First-principles data

[HSE06 (partly with r²SCAN force constants) + T-matrix and Boltzmann transport] wurtzite GaN, H interstitial defect (H_i), N_defect = 1e20 cm^-3, charge state -1, free-carrier scattering omitted (remark: the same calculation in r2SCAN missed its lab check on dopants that give free carriers; the defect's scattering is probably a little low): defect contribution to the mean phonon scattering rate at 1 THz = 0.060 ns⁻¹, defect contribution to the mean phonon scattering rate at 1.5 THz = 0.31 ns⁻¹, defect contribution to the mean phonon scattering rate at 2 THz = 0.99 ns⁻¹, defect contribution to the mean phonon scattering rate at 3 THz = 7.3 ns⁻¹, defect contribution to the mean phonon scattering rate at 4 THz = 58 ns⁻¹, defect contribution to the mean phonon scattering rate at 6 THz = 32 ns⁻¹
[PBE0-D3(BJ)] gaseous Mg(iPrCp)2: total dipole moment = 0.46 D, HOMO level = -6.05 eV, calculated HOMO-LUMO separation = 5.79 eV, zero-point vibrational energy = 883.0 kJ/mol, standard-state entropy at 298 K = 558 J/(mol K), harmonic vibrational frequency of the most intense IR band = 779 cm^-1